We ran LC-ωPBE on a Si dangling bond (backed by two C and one O) near the interface of SiO2 on 3C-SiC(001) (0.8 Å into the 3C-SiC from interface 1, total charge 0, reaction: Si• + H2O → Si-OH + H) (remark: one path at one site in one model; the bonds that change differ from those named; a higher saddle may be missing; not checked against measurements) and found that its TS energy referenced to the separated reactants, neutral dangling bond and gas-phase H2O is 2.49 eV.
When a dangling bond of Si3≡Si• type near the Si(001)/HfSiO4 interface (0.5 Å into the Si from interface 2, the lower (001) face of Si against HfSiO4, total charge 0, reaction: Si• + H2O → Si-OH + H) is calculated with HSE06 (remark: one path at one site in one model; the released atom ends up bonded, not free; an end point may not be fully relaxed; more than one step, with one saddle converged; not checked against measurements), the TS energy referenced to the separated reactants, neutral dangling bond and gas-phase H2O is 0.92 eV.